Relaxed structures from a DFT study of the Pd3Si-terminated Fe2P-type Pd2Si(0001) / 7.4 F atoms per nm² / Pd3Si2-terminated Fe2P-type Pd2Si(0001) junction

They can include metastable forms and reference structures, such as a clean host or a free molecule. Learned potentials proposed many of the starting structures, and made any amorphous part.

One of the parted halves (4 F, 62 Pd and 32 Si atoms), relaxed in r2SCAN with the first 42 atoms held:
98
Lattice="11.2092 0 0 -5.6046 9.7074 0 0 0 39" pbc="T T F"
Si 3.733 0.017 27.663
Si 7.469 0.017 27.663
Pd 1.48 0.873 27.663
Pd 9.722 0.873 27.663
Pd 5.601 1.54 27.663
Si -1.872 3.253 27.663
Si 1.865 3.253 27.663
Pd 4.117 4.109 27.663
Pd 7.084 4.109 27.663
Pd -0.004 4.775 27.663
Si -3.74 6.488 27.663
Si 3.733 6.488 27.663
Pd -1.487 7.345 27.663
Pd 1.48 7.345 27.663
Pd 5.601 8.011 27.663
Si -0.004 0.017 29.414
Pd 3.395 1.979 29.414
Pd 7.807 1.979 29.414
Pd -0.004 2.564 29.414
Si 5.601 3.253 29.414
Pd -2.209 5.215 29.414
Pd 2.202 5.215 29.414
Pd 5.601 5.8 29.414
Si -0.004 6.488 29.414
Pd -3.402 8.451 29.414
Pd 3.395 8.451 29.414
Pd -0.004 9.035 29.414
Si 3.733 0.017 31.164
Si 7.469 0.017 31.164
Pd 1.48 0.873 31.164
Pd 9.722 0.873 31.164
Pd 5.601 1.54 31.164
Si -1.872 3.253 31.164
Si 1.865 3.253 31.164
Pd 4.117 4.109 31.164
Pd 7.084 4.109 31.164
Pd -0.004 4.775 31.164
Si -3.74 6.488 31.164
Si 3.733 6.488 31.164
Pd -1.487 7.345 31.164
Pd 1.48 7.345 31.164
Pd 5.601 8.011 31.164
F 5.605 9.679 17.902
F 1.255 2.145 18.176
F 9.957 2.148 18.168
Si -0.002 1.33 18.741
F 0.001 4.569 19.661
Pd 1.426 0.91 20.727
Pd 9.783 0.911 20.723
Pd 5.602 1.447 20.724
Pd 4.149 4.121 20.698
Pd 7.054 4.118 20.687
Pd 5.599 7.784 20.738
Si 3.704 0.029 21.109
Si 7.503 0.035 21.107
Si 0 5.269 21.112
Pd -1.472 7.27 21.064
Pd 1.469 7.273 21.064
Si -3.635 6.367 21.176
Si 3.633 6.368 21.198
Si -0.004 0.018 22.321
Si 5.607 3.224 22.321
Pd -2.034 4.859 22.289
Pd 2.027 4.865 22.299
Pd 3.359 2.039 22.436
Pd 7.847 2.042 22.433
Pd -0.003 2.711 22.457
Pd 5.613 5.739 22.503
Pd -3.48 8.467 22.454
Pd 3.471 8.474 22.458
Pd -0.001 9.067 22.523
Pd 1.462 0.869 24.142
Pd 9.746 0.871 24.143
Si -1.821 3.247 24.142
Si 1.815 3.246 24.142
Pd -1.502 7.312 24.094
Pd 1.495 7.315 24.097
Si 3.73 0.01 24.162
Si 7.473 0.015 24.163
Pd 5.601 1.58 24.169
Pd 4.103 4.118 24.172
Pd 7.105 4.114 24.176
Pd -0.005 4.835 24.189
Pd 5.6 7.994 24.207
Si -3.716 6.48 24.259
Si 3.706 6.481 24.262
Si -0.001 0.031 25.905
Pd 3.379 1.979 25.914
Pd 7.821 1.969 25.917
Pd -0.002 2.565 25.915
Si 5.604 3.251 25.907
Pd -2.203 5.223 25.924
Pd 2.194 5.215 25.923
Pd 5.601 5.785 25.941
Si -0.002 6.522 25.853
Pd -3.389 8.466 25.92
Pd 3.379 8.475 25.918
Pd -0.009 9.029 25.895

One of the parted halves (8 F, 68 Pd and 34 Si atoms), relaxed in r2SCAN with the first 39 atoms held:
110
Lattice="11.2092 0 0 -5.6046 9.7074 0 0 0 39" pbc="T T F"
Si 7.473 0 6.5
Pd 1.868 0.689 6.5
Pd 5.267 1.274 6.5
Pd 9.679 1.274 6.5
Si 1.868 3.236 6.5
Pd 7.473 3.925 6.5
Pd -0.338 4.509 6.5
Pd 4.074 4.509 6.5
Si -3.736 6.472 6.5
Pd 1.868 7.16 6.5
Pd -1.531 7.745 6.5
Pd 5.267 7.745 6.5
Si 0 0 8.251
Si 3.736 0 8.251
Pd 7.473 1.713 8.251
Pd 0.385 2.379 8.251
Pd 3.352 2.379 8.251
Si -1.868 3.236 8.251
Si 5.605 3.236 8.251
Pd 1.868 4.949 8.251
Pd -2.253 5.615 8.251
Pd 5.989 5.615 8.251
Si 0 6.472 8.251
Si 3.736 6.472 8.251
Pd -3.736 8.185 8.251
Pd 0.385 8.851 8.251
Pd 3.352 8.851 8.251
Si 7.473 0 10.001
Pd 1.868 0.689 10.001
Pd 5.267 1.274 10.001
Pd 9.679 1.274 10.001
Si 1.868 3.236 10.001
Pd 7.473 3.925 10.001
Pd -0.338 4.509 10.001
Pd 4.074 4.509 10.001
Si -3.736 6.472 10.001
Pd 1.868 7.16 10.001
Pd -1.531 7.745 10.001
Pd 5.267 7.745 10.001
Si 3.728 0.015 11.727
Pd 7.481 1.722 11.744
Pd 3.336 2.384 11.749
Si 5.608 3.25 11.741
Pd -2.254 5.608 11.744
Si 0.001 6.462 11.723
Pd 0.355 8.873 11.737
Si 5.61 9.695 11.734
Pd 0.395 2.375 11.764
Si -1.853 3.236 11.792
Pd 1.888 4.93 11.758
Pd 5.995 5.631 11.777
Si 3.742 6.46 11.811
Pd -3.708 8.181 11.76
Pd 3.337 8.823 11.75
Si 7.447 0 13.468
Pd 1.907 0.676 13.521
Pd 9.706 1.211 13.472
Pd 5.278 1.351 13.49
Pd 7.496 3.929 13.516
Pd 4.117 4.446 13.518
Pd -0.334 4.549 13.505
Si -3.682 6.469 13.531
Pd 1.726 7.141 13.456
Pd -1.485 7.657 13.528
Pd 5.308 7.812 13.482
Si 1.873 3.237 13.555
Si 3.72 0.039 15.246
Si 11.202 0 15.176
Pd 7.526 1.691 15.2
Pd 0.373 2.429 15.221
Si 5.595 3.264 15.184
Pd 1.873 4.947 15.231
Pd 6.027 5.683 15.216
Si 0.006 6.478 15.247
Pd 3.294 8.773 15.162
Pd 0.353 8.922 15.233
Pd 3.299 2.373 15.313
Si 9.366 3.189 15.34
Pd -2.211 5.528 15.347
Pd -3.705 8.17 15.283
Si 3.722 6.453 15.417
Pd 9.797 1.095 16.87
Pd 5.389 1.399 16.936
Pd 4.155 4.575 16.873
Pd 1.746 7.147 16.871
Pd -1.483 7.67 16.942
Pd 5.202 7.801 16.946
Si 7.507 0.017 17.014
Pd 1.595 0.769 17.007
Pd 7.326 3.883 16.953
Si -3.654 6.395 17.14
Si 3.683 0.056 18.089
Pd 3.348 2.533 18.361
Si 11.145 0.011 18.552
Pd 7.586 1.681 18.629
Si 5.607 3.276 18.603
Pd 5.939 5.709 18.626
Pd -3.734 8.27 18.581
Pd 0.377 8.926 18.618
Pd 3.213 8.739 18.668
F 1.501 5.433 18.768
Si 2.632 4.489 19.439
F 3.726 5.59 19.927
F -0.148 0.67 20.014
F 5.843 3.147 20.204
Si 1.832 8.796 20.688
F 1.954 4.049 20.804
F 0.574 7.975 21.232
F 7.313 0.54 21.334
F 3.064 8.12 21.442

One of the parted halves (62 Pd and 31 Si atoms), relaxed in r2SCAN with the first 42 atoms held:
93
Lattice="11.2092 0 0 -5.6046 9.7074 0 0 0 39" pbc="T T F"
Si 3.733 0.017 27.663
Si 7.469 0.017 27.663
Pd 1.48 0.873 27.663
Pd 9.722 0.873 27.663
Pd 5.601 1.54 27.663
Si -1.872 3.253 27.663
Si 1.865 3.253 27.663
Pd 4.117 4.109 27.663
Pd 7.084 4.109 27.663
Pd -0.004 4.775 27.663
Si -3.74 6.488 27.663
Si 3.733 6.488 27.663
Pd -1.487 7.345 27.663
Pd 1.48 7.345 27.663
Pd 5.601 8.011 27.663
Si -0.004 0.017 29.414
Pd 3.395 1.979 29.414
Pd 7.807 1.979 29.414
Pd -0.004 2.564 29.414
Si 5.601 3.253 29.414
Pd -2.209 5.215 29.414
Pd 2.202 5.215 29.414
Pd 5.601 5.8 29.414
Si -0.004 6.488 29.414
Pd -3.402 8.451 29.414
Pd 3.395 8.451 29.414
Pd -0.004 9.035 29.414
Si 3.733 0.017 31.164
Si 7.469 0.017 31.164
Pd 1.48 0.873 31.164
Pd 9.722 0.873 31.164
Pd 5.601 1.54 31.164
Si -1.872 3.253 31.164
Si 1.865 3.253 31.164
Pd 4.117 4.109 31.164
Pd 7.084 4.109 31.164
Pd -0.004 4.775 31.164
Si -3.74 6.488 31.164
Si 3.733 6.488 31.164
Pd -1.487 7.345 31.164
Pd 1.48 7.345 31.164
Pd 5.601 8.011 31.164
Pd 4.13 4.123 20.693
Pd 7.072 4.122 20.684
Pd 5.601 7.853 20.703
Pd 1.493 0.864 20.76
Pd 9.712 0.868 20.763
Pd 5.605 1.47 20.77
Pd -1.588 7.426 20.808
Pd 1.583 7.428 20.812
Si 3.689 6.387 21.038
Si 7.515 6.387 21.015
Si 3.685 0.093 21.117
Si 7.522 0.097 21.123
Si -0.005 6.293 22.202
Si -0.002 0.025 22.337
Si 5.605 3.27 22.326
Pd 3.338 2.104 22.433
Pd 7.868 2.11 22.431
Pd -2.097 5.068 22.352
Pd 2.082 5.063 22.353
Pd -0.004 2.594 22.529
Pd 5.611 5.769 22.472
Pd -3.492 8.415 22.459
Pd 3.485 8.416 22.461
Pd -0.004 8.999 22.451
Pd 5.602 1.556 24.133
Si -1.843 3.255 24.109
Si 1.836 3.257 24.11
Pd -1.48 7.31 24.105
Pd 1.474 7.31 24.109
Si 3.739 0.015 24.169
Si 7.462 0.017 24.166
Pd 9.719 0.849 24.166
Pd 1.488 0.851 24.165
Pd 4.121 4.127 24.178
Pd 7.085 4.124 24.184
Pd -0.006 4.808 24.195
Si -3.723 6.48 24.246
Pd 5.6 8.007 24.206
Si 3.715 6.48 24.253
Si 0 0.031 25.911
Pd 3.388 1.988 25.911
Pd 7.813 1.978 25.915
Pd -0.005 2.566 25.908
Si 5.602 3.241 25.906
Pd -2.205 5.215 25.931
Pd 2.196 5.207 25.931
Pd 5.6 5.796 25.944
Si -0.002 6.509 25.898
Pd -3.383 8.447 25.922
Pd 3.374 8.455 25.921
Pd -0.006 9.03 25.896

One of the parted halves (5 F, 68 Pd and 33 Si atoms), relaxed in r2SCAN with the first 39 atoms held:
106
Lattice="11.2092 0 0 -5.6046 9.7074 0 0 0 39" pbc="T T F"
Si 7.473 0 6.5
Pd 1.868 0.689 6.5
Pd 5.267 1.274 6.5
Pd 9.679 1.274 6.5
Si 1.868 3.236 6.5
Pd 7.473 3.925 6.5
Pd -0.338 4.509 6.5
Pd 4.074 4.509 6.5
Si -3.736 6.472 6.5
Pd 1.868 7.16 6.5
Pd -1.531 7.745 6.5
Pd 5.267 7.745 6.5
Si 0 0 8.251
Si 3.736 0 8.251
Pd 7.473 1.713 8.251
Pd 0.385 2.379 8.251
Pd 3.352 2.379 8.251
Si -1.868 3.236 8.251
Si 5.605 3.236 8.251
Pd 1.868 4.949 8.251
Pd -2.253 5.615 8.251
Pd 5.989 5.615 8.251
Si 0 6.472 8.251
Si 3.736 6.472 8.251
Pd -3.736 8.185 8.251
Pd 0.385 8.851 8.251
Pd 3.352 8.851 8.251
Si 7.473 0 10.001
Pd 1.868 0.689 10.001
Pd 5.267 1.274 10.001
Pd 9.679 1.274 10.001
Si 1.868 3.236 10.001
Pd 7.473 3.925 10.001
Pd -0.338 4.509 10.001
Pd 4.074 4.509 10.001
Si -3.736 6.472 10.001
Pd 1.868 7.16 10.001
Pd -1.531 7.745 10.001
Pd 5.267 7.745 10.001
Si 3.733 0.004 11.714
Pd 7.477 1.711 11.747
Si -1.862 3.248 11.737
Si 5.599 3.233 11.732
Pd -2.242 5.637 11.746
Si 0.012 6.467 11.742
Pd -3.73 8.186 11.749
Si 5.603 9.704 11.741
Pd 0.383 2.387 11.752
Pd 3.322 2.379 11.759
Pd 1.883 4.946 11.758
Pd 6.003 5.612 11.774
Si 3.753 6.466 11.767
Pd 0.376 8.847 11.753
Pd 3.349 8.833 11.751
Pd 1.817 0.669 13.518
Pd 5.257 1.294 13.453
Pd 9.69 1.251 13.484
Si 1.834 3.245 13.545
Pd 7.571 3.928 13.485
Pd 4.084 4.489 13.505
Pd -0.332 4.551 13.504
Si -3.693 6.502 13.523
Pd 1.821 7.16 13.521
Pd -1.541 7.742 13.538
Pd 5.278 7.759 13.496
Si 1.878 9.69 13.489
Si 5.596 3.232 15.094
Si 3.684 0.014 15.189
Pd 7.464 1.696 15.19
Pd 3.297 2.359 15.217
Pd 6.069 5.613 15.181
Pd 3.377 8.835 15.237
Pd 0.35 8.926 15.236
Si -0.006 0.073 15.261
Pd 0.356 2.447 15.259
Si 9.341 3.227 15.258
Pd 1.87 4.944 15.258
Pd -2.191 5.593 15.299
Si 3.741 6.423 15.301
Si 0.03 6.5 15.257
Pd -3.773 8.192 15.345
Pd 4.252 4.372 16.821
Pd 9.626 1.319 16.936
Pd 5.309 1.39 16.912
Pd 7.498 3.91 16.931
Pd 1.795 7.22 16.854
Si 7.473 0.043 17.046
Pd 1.765 0.887 17.038
Pd 5.162 7.492 16.988
Pd -1.49 7.675 16.963
Si -3.626 6.358 17.15
Si 5.507 9.597 18.116
Si 3.712 0.023 18.206
Si 5.715 3.252 18.442
Pd -3.781 8.286 18.521
Pd 0.312 8.953 18.625
Pd 7.469 1.73 18.711
F 2.003 5.466 18.707
Pd 6.05 5.554 18.713
Pd 3.345 8.871 18.651
Pd 3.586 2.31 18.776
F 2.512 7.259 20.113
F 2.766 3.884 20.232
Si 2.627 5.566 20.203
F 4.236 5.707 20.367
F 1.69 5.548 21.479

One of the parted halves (3 F, 62 Pd and 32 Si atoms), relaxed in r2SCAN with the first 42 atoms held:
97
Lattice="11.2092 0 0 -5.6046 9.7074 0 0 0 39" pbc="T T F"
Si 3.733 0.017 27.663
Si 7.469 0.017 27.663
Pd 1.48 0.873 27.663
Pd 9.722 0.873 27.663
Pd 5.601 1.54 27.663
Si -1.872 3.253 27.663
Si 1.865 3.253 27.663
Pd 4.117 4.109 27.663
Pd 7.084 4.109 27.663
Pd -0.004 4.775 27.663
Si -3.74 6.488 27.663
Si 3.733 6.488 27.663
Pd -1.487 7.345 27.663
Pd 1.48 7.345 27.663
Pd 5.601 8.011 27.663
Si -0.004 0.017 29.414
Pd 3.395 1.979 29.414
Pd 7.807 1.979 29.414
Pd -0.004 2.564 29.414
Si 5.601 3.253 29.414
Pd -2.209 5.215 29.414
Pd 2.202 5.215 29.414
Pd 5.601 5.8 29.414
Si -0.004 6.488 29.414
Pd -3.402 8.451 29.414
Pd 3.395 8.451 29.414
Pd -0.004 9.035 29.414
Si 3.733 0.017 31.164
Si 7.469 0.017 31.164
Pd 1.48 0.873 31.164
Pd 9.722 0.873 31.164
Pd 5.601 1.54 31.164
Si -1.872 3.253 31.164
Si 1.865 3.253 31.164
Pd 4.117 4.109 31.164
Pd 7.084 4.109 31.164
Pd -0.004 4.775 31.164
Si -3.74 6.488 31.164
Si 3.733 6.488 31.164
Pd -1.487 7.345 31.164
Pd 1.48 7.345 31.164
Pd 5.601 8.011 31.164
F -0.048 1.95 18.017
F 1.281 3.603 19.349
F -1.202 3.69 19.4
Si 0.004 2.622 19.47
Pd 1.422 0.942 20.733
Pd 9.787 0.947 20.73
Pd 5.604 1.477 20.731
Pd 4.084 4.111 20.72
Pd 7.116 4.11 20.709
Pd 5.6 7.836 20.72
Pd -1.587 7.442 20.796
Pd 1.584 7.443 20.798
Si -3.696 6.406 21.037
Si 3.671 0.113 21.063
Si 7.538 0.119 21.062
Si 3.692 6.406 21.061
Si -0.005 6.352 22.236
Si -0.003 0.025 22.336
Si 5.606 3.248 22.313
Pd -2.114 5.125 22.402
Pd 2.1 5.123 22.408
Pd -3.47 8.483 22.435
Pd 3.462 8.488 22.436
Pd -0.001 9.029 22.437
Pd 3.368 2.054 22.456
Pd 7.842 2.061 22.451
Pd -0.002 2.639 22.463
Pd 5.612 5.735 22.454
Si -1.831 3.25 24.097
Si 1.824 3.251 24.096
Pd -1.479 7.346 24.111
Pd 1.475 7.346 24.117
Si 3.731 0.037 24.176
Si 7.473 0.039 24.174
Pd 1.467 0.863 24.167
Pd 9.741 0.864 24.168
Pd 5.604 1.561 24.155
Pd 4.118 4.114 24.178
Pd 7.09 4.111 24.183
Pd -0.007 4.813 24.202
Si -3.714 6.471 24.216
Si 3.706 6.47 24.222
Pd 5.599 7.983 24.179
Si 0 0.017 25.909
Pd 3.383 1.984 25.915
Pd 7.818 1.975 25.92
Pd -0.001 2.571 25.927
Si 5.603 3.248 25.91
Pd -2.211 5.231 25.926
Pd 2.2 5.221 25.926
Pd 5.602 5.791 25.941
Si -0.003 6.515 25.898
Pd -3.397 8.438 25.916
Pd 3.387 8.448 25.916
Pd -0.008 9.036 25.91
